magnesium indium aluminum telluride MgInAlTe$_4$ in I$\bar{4}$, $\mathrm{Pb_{In}}$, 1 out of 5 by DFT-PBEsol -> substitution energy 0.89 eV
Sr-Pt-Sn compound Sr$_2$Pt$_3$Sn in R$\bar{3}$m by vdW-DF-C09 -> density of states within about 0.4 eV of the Fermi level 0.451 states/eV per atom
Mg-Sc-Ga compound MgScGa in P$\bar{6}$2m, (10$\bar{1}$0) surface, 12.0 Å thick film by r2SCAN+D3(BJ)-ATM -> density of states within about 0.2 eV of the Fermi level 0.624 states/eV per atom
scandium indium gallium nitride Sc$_2$In$_3$GaN$_6$ in C2/m by DD-PBE0 (remark: doubtful: the cell's symmetry or starting geometry may have kept it from a lower structure) -> calculated widest gap near the Fermi level 1.197 eV, calculated gap between filled and empty levels 1.197 eV
cesium chloride CsCl$_2$ in I4/mmm by EV93 -> calculated widest gap near the Fermi level 2.524 eV, calculated gap between filled and empty levels 2.524 eV
Ca2Sc2Sb2P in I4/mmm by DFT-r2SCAN -> density of states within about 0.2 eV of the Fermi level 0.626 states/eV per atom
strontium lanthanum zirconium oxide SrLa$_2$ZrO$_6$ in R3 by DFT-HSE06 -> formation energy -3.47 eV/atom
SrH4N2 in I41/amd, (001) surface, 5.5 Å film by DFT-HSE06 -> surface energy 0.37 J/m2
lanthanum fluoroselenide in P6$_3$/mmc, (11$\bar{2}$0) surface, 4.2 Å thick film by DFT-r2SCAN -> surface energy 0.58 J/m2
In2Ga2AlN5 in I-4m2, neutral H interstitial, 50-atom cell by DFT-HSE06 -> calculated widest gap near the Fermi level 1.784 eV, calculated gap between filled and empty levels 0.000 eV
MgNb2Rh3 in P4/mmm, (110) surface, 6.2 Å film by BEEF-vdW (remark: doubtful: it includes the strain energy of another functional's geometry) -> surface energy 1.97 J/m2
Mn$_3$SiGe in R$\bar{3}$m by PET-OMat-S (machine-learned potential) -> elastic Debye temperature 478.2 K